DFT results

GGA-PBEsol gives Nb2VAu (space group P4/mmm) an elastic constant C13 of 172.5 GPa, an elastic constant C33 of 217.9 GPa, an elastic constant C44 of 35.40 GPa, a Drude plasma energy (mean over directions) of 5.091 eV, a Drude plasma energy (in the basal plane) of 4.857 eV and a Drude plasma energy (along c) of 5.529 eV.
GGA-PBEsol gives the La-Pd-Cu-Ga compound LaPdCuGa (space group R3m) an elastic constant C13 of 59.10 GPa, an elastic constant C33 of 105.8 GPa, an elastic constant C44 of 20.21 GPa, a Drude plasma energy (mean over directions) of 4.910 eV, a Drude plasma energy (in the basal plane) of 5.660 eV and a Drude plasma energy (along c) of 2.871 eV.
GGA-PBEsol gives the Ti-Cr-Ir compound TiCrIr6 (space group P4/mmm) an elastic constant C13 of 235.3 GPa, an elastic constant C33 of 550.1 GPa, an elastic constant C44 of 277.1 GPa, a largest spin moment on one atom of 0.771 μB, a Poisson's ratio (Hill average) of 0.234 and a longitudinal speed of sound in a polycrystal of 5.785 km/s.
GGA-PBEsol predicts that BeZnSnSiP4 (space group I-4) has an elastic constant C13 of 60.31 GPa, an elastic constant C33 of 134.9 GPa, an elastic constant C44 of 64.93 GPa, a Poisson's ratio (Hill average) of 0.247, a longitudinal speed of sound in a polycrystal of 6.393 km/s and a transverse speed of sound in a polycrystal of 3.705 km/s.
GGA-PBEsol gives Hg2SiGeP4 (space group I-4) an elastic constant C13 of 62.78 GPa, an elastic constant C33 of 110.0 GPa, an elastic constant C44 of 53.85 GPa, a Poisson's ratio (Hill average) of 0.282, a longitudinal speed of sound in a polycrystal of 4.707 km/s and a transverse speed of sound in a polycrystal of 2.595 km/s.
GGA-PBEsol predicts that the Ta-Ni compound TaNi (space group P4/mmm) has an elastic constant C13 of 181.2 GPa, an elastic constant C33 of 316.0 GPa, an elastic constant C44 of 113.0 GPa, a Poisson's ratio (Hill average) of 0.380, a longitudinal speed of sound in a polycrystal of 4.591 km/s and a transverse speed of sound in a polycrystal of 2.017 km/s.
GGA-PBEsol gives the Ag-Cu compound Ag3Cu (space group I4/mmm) an elastic constant C13 of 114.2 GPa, an elastic constant C33 of 155.4 GPa, an elastic constant C44 of 54.59 GPa, a Drude plasma energy (mean over directions) of 8.927 eV, a Drude plasma energy (in the basal plane) of 8.851 eV and a Drude plasma energy (along c) of 9.076 eV.
HSE gives the Pd-Ag-Zn compound Pd2AgZn (space group P4/mmm) an elastic constant C13 of 120.6 GPa, an elastic constant C33 of 147.6 GPa, an elastic constant C44 of 75.88 GPa, a Poisson's ratio (Hill average) of 0.346, a longitudinal speed of sound in a polycrystal of 4.238 km/s and a transverse speed of sound in a polycrystal of 2.056 km/s.
HSE gives the Mo-Cu-Al compound MoCuAl2 (space group P4/mmm) an elastic constant C13 of 105.4 GPa, an elastic constant C33 of 268.0 GPa, an elastic constant C44 of 105.7 GPa, a largest spin moment on one atom of 0.644 μB, a Poisson's ratio (Hill average) of 0.241 and a longitudinal speed of sound in a polycrystal of 6.750 km/s.
vdW-DF2 predicts that the potassium beryllium antimonide KBeSb (space group P-6m2) has an elastic constant C13 of 5.82 GPa, an elastic constant C33 of 44.53 GPa, an elastic constant C44 of 11.51 GPa, a Poisson's ratio (Hill average) of 0.210, a longitudinal speed of sound in a polycrystal of 4.248 km/s and a transverse speed of sound in a polycrystal of 2.573 km/s.
GGA-PBEsol gives Sr3Sc2Ag2O5Se2 (space group I4/mmm) an elastic constant C13 of 55.42 GPa, an elastic constant C33 of 111.5 GPa, an elastic constant C44 of 44.31 GPa, a Poisson's ratio (Hill average) of 0.281, a longitudinal speed of sound in a polycrystal of 5.157 km/s and a transverse speed of sound in a polycrystal of 2.848 km/s.
GGA-PBEsol predicts that Al2GeSe (space group I-42d) has an elastic constant C13 of 45.30 GPa, an elastic constant C33 of 91.61 GPa, an elastic constant C44 of 39.44 GPa, a Poisson's ratio (Hill average) of 0.281, a longitudinal speed of sound in a polycrystal of 5.295 km/s and a transverse speed of sound in a polycrystal of 2.921 km/s.
GGA-PBEsol predicts that the indium scandium aluminum nitride InScAl6N8 (space group P3m1) has an elastic constant C13 of 109.1 GPa, an elastic constant C33 of 317.5 GPa, an elastic constant C44 of 57.97 GPa, a Poisson's ratio (Hill average) of 0.307, a longitudinal speed of sound in a polycrystal of 8.559 km/s and a transverse speed of sound in a polycrystal of 4.520 km/s.
GGA-PBEsol predicts that BaAu (space group P63/mmc) has an elastic constant C13 of 24.28 GPa, an elastic constant C33 of 86.81 GPa, an elastic constant C44 of 14.29 GPa, a Poisson's ratio (Hill average) of 0.324, a longitudinal speed of sound in a polycrystal of 2.695 km/s and a transverse speed of sound in a polycrystal of 1.375 km/s.
GGA-PBEsol predicts that Zn4SSeTe2 (space group R3m) has an elastic constant C13 of 34.66 GPa, an elastic constant C33 of 109.5 GPa, an elastic constant C44 of 23.03 GPa, a Poisson's ratio (Hill average) of 0.301, a longitudinal speed of sound in a polycrystal of 4.171 km/s and a transverse speed of sound in a polycrystal of 2.224 km/s.
GGA-PBEsol predicts that SrYNO (space group P4/mmm) has an elastic constant C13 of 59.28 GPa, an elastic constant C33 of 221.7 GPa, an elastic constant C44 of 81.75 GPa, a Poisson's ratio (Hill average) of 0.216, a longitudinal speed of sound in a polycrystal of 6.702 km/s and a transverse speed of sound in a polycrystal of 4.034 km/s.
GGA-PBEsol gives the Mg-Au-Zn compound MgAuZn2 (space group I4/mmm) an elastic constant C13 of 79.52 GPa, an elastic constant C33 of 118.7 GPa, an elastic constant C44 of 49.81 GPa, a Drude plasma energy (mean over directions) of 6.795 eV, a Drude plasma energy (in the basal plane) of 7.315 eV and a Drude plasma energy (along c) of 5.614 eV.
GGA-PBEsol gives NbPd2Pt (space group P4/mmm) an elastic constant C13 of 190.2 GPa, an elastic constant C33 of 323.0 GPa, an elastic constant C44 of 83.83 GPa, a Poisson's ratio (Hill average) of 0.354, a longitudinal speed of sound in a polycrystal of 5.013 km/s and a transverse speed of sound in a polycrystal of 2.385 km/s.
GGA-PBEsol gives the sodium rhodium selenide NaRhSe2 (space group R-3m) an elastic constant C13 of 36.68 GPa, an elastic constant C33 of 61.60 GPa, an elastic constant C44 of 22.31 GPa, a Poisson's ratio (Hill average) of 0.292, a longitudinal speed of sound in a polycrystal of 4.025 km/s and a transverse speed of sound in a polycrystal of 2.181 km/s.
GGA-PBEsol predicts that the potassium gallium oxide KGaO2 (space group I-42d) has an elastic constant C13 of 52.61 GPa, an elastic constant C33 of 60.58 GPa, an elastic constant C44 of 38.02 GPa, a Poisson's ratio (Hill average) of 0.312, a longitudinal speed of sound in a polycrystal of 5.162 km/s and a transverse speed of sound in a polycrystal of 2.699 km/s.
GGA-PBEsol gives CeCuOSe (space group P4/nmm) an elastic constant C13 of 58.42 GPa, an elastic constant C33 of 110.3 GPa, an elastic constant C44 of 29.96 GPa, a largest spin moment on one atom of 0.806 μB, a Poisson's ratio (Hill average) of 0.300 and a longitudinal speed of sound in a polycrystal of 4.295 km/s.
GGA-PBEsol predicts that KAlSbH (space group R3m) has an elastic constant C13 of 9.64 GPa, an elastic constant C33 of 42.06 GPa, an elastic constant C44 of 10.58 GPa, a Poisson's ratio (Hill average) of 0.257, a longitudinal speed of sound in a polycrystal of 3.998 km/s and a transverse speed of sound in a polycrystal of 2.287 km/s.
LDA gives CuAl3P2Se2 (space group P-4m2) an elastic constant C13 of 68.04 GPa, an elastic constant C33 of 116.4 GPa, an elastic constant C44 of 48.17 GPa, a Poisson's ratio (Hill average) of 0.308, a longitudinal speed of sound in a polycrystal of 6.035 km/s and a transverse speed of sound in a polycrystal of 3.178 km/s.
r²SCAN predicts that BeGeN2 (space group I-42d) has an elastic constant C13 of 140.4 GPa, an elastic constant C33 of 358.2 GPa, an elastic constant C44 of 204.6 GPa, a Poisson's ratio (Hill average) of 0.203, a longitudinal speed of sound in a polycrystal of 9.137 km/s and a transverse speed of sound in a polycrystal of 5.576 km/s.
HSE gives the V-Zr compound VZr2 (space group P6/mmm) an elastic constant C13 of 45.08 GPa, an elastic constant C33 of 217.9 GPa, an elastic constant C44 of 20.05 GPa, a largest spin moment on one atom of 2.524 μB, a Poisson's ratio (Hill average) of 0.294 and a longitudinal speed of sound in a polycrystal of 4.531 km/s.
GGA-PBEsol predicts that the beryllium zinc sulfide BeZn3S4 (space group I-42m) has an elastic constant C13 of 65.88 GPa, an elastic constant C33 of 116.8 GPa, an elastic constant C44 of 54.38 GPa, a Poisson's ratio (Hill average) of 0.291, a longitudinal speed of sound in a polycrystal of 5.942 km/s and a transverse speed of sound in a polycrystal of 3.228 km/s.
BEEF-vdW predicts that the silver tungsten telluride Ag2WTe4 (space group I-42m) has an elastic constant C13 of 4.18 GPa, an elastic constant C33 of 12.37 GPa, an elastic constant C44 of 6.11 GPa and a Poisson's ratio (Hill average) of 0.211.
GGA-PBEsol predicts that LaScPS (space group R3m) has an elastic constant C13 of 69.52 GPa, an elastic constant C33 of 143.3 GPa, an elastic constant C44 of 74.41 GPa, a Drude plasma energy (mean over directions) of 4.591 eV, a Drude plasma energy (in the basal plane) of 4.476 eV and a Drude plasma energy (along c) of 4.813 eV.
HSE predicts that MoIr2Zn (space group P4/mmm) has an elastic constant C13 of 194.8 GPa, an elastic constant C33 of 343.9 GPa, an elastic constant C44 of 172.7 GPa, a Poisson's ratio (Hill average) of 0.267, a longitudinal speed of sound in a polycrystal of 5.377 km/s and a transverse speed of sound in a polycrystal of 3.032 km/s.
GGA-PBEsol gives Al8PAs6Sb (space group R3m) an elastic constant C13 of 37.39 GPa, an elastic constant C33 of 138.8 GPa, an elastic constant C44 of 33.49 GPa, a Poisson's ratio (Hill average) of 0.270, a Vickers hardness (empirical estimate) of 5.793 GPa and a longitudinal speed of sound in a polycrystal of 5.775 km/s.
GGA-PBEsol predicts that Cd3Zn3S5Se (space group P3m1) has an elastic constant C13 of 45.01 GPa, an elastic constant C33 of 119.7 GPa, an elastic constant C44 of 19.61 GPa, a Poisson's ratio (Hill average) of 0.344, a longitudinal speed of sound in a polycrystal of 4.494 km/s and a transverse speed of sound in a polycrystal of 2.193 km/s.
PBEsol+D4+SOC gives the rubidium potassium silver antimonide RbK4AgSb2 (space group R-3m) an elastic constant C13 of 5.52 GPa, an elastic constant C33 of 41.52 GPa, an elastic constant C44 of 2.07 GPa and a Poisson's ratio (Hill average) of 0.339.